Simulation summary

## KCa2InBr6 [R3]
MACE-MPA-0 (machine-learned potential) results
shear modulus (Hill average): 7.36 GPa
Young's modulus (Hill average): 19.46 GPa
elastic constant C11: 30.08 GPa
elastic constant C12: 17.31 GPa
elastic constant C13: 13.56 GPa
elastic constant C33: 20.70 GPa

## orthorhombic Hf-Zr-Co-Ni compound HfZrCoNi [Amm2], -1% (001) biaxial strain
PET-OMat-S (machine-learned potential) results
remark: without LO-TO splitting
highest zone-center phonon frequency: 215 cm-1

## monoclinic CsMgAuSe2 (cesium magnesium gold selenide) [P2/c]
SevenNet-l3i5 (machine-learned potential) results
lowest optical phonon at the zone centre (negative if imaginary): 17.56 cm⁻¹

## tetragonal AsLa2Te [P4/mmm]
HISS results
remark: without LO-TO splitting
highest zone-center phonon frequency: 177 cm-1